First-principles data

rhombohedral Pd2TiZrSi2 in R3m, no. 160, biaxially strained by +1.6% in the (11-20) plane
functional: GGA-PBEsol
volume: 17.7 Å³/atom

cubic GaFeMnV in F-43m, no. 216, +3.6% strain applied along the [111] axis
functional: PET-OMat-S (machine-learned potential)
volume: 12.2 Å³/atom

hexagonal Sn2Ga3PdCd3 in P-62m, no. 189
functional: PET-MAD-S 1.6 (machine-learned potential)
shear modulus (Hill average): 4.06 GPa
Young's modulus (Hill average): 11.91 GPa
elastic constant C11: 63.06 GPa
elastic constant C12: 61.94 GPa
elastic constant C13: 54.18 GPa
elastic constant C33: 78.63 GPa

triclinic C7H7Cl2CuN7 in P-1, no. 2, at p = 1.5 GPa
functional: r2SCAN+D3(BJ)
remark: without LO-TO splitting
highest zone-center phonon: 3192 cm-1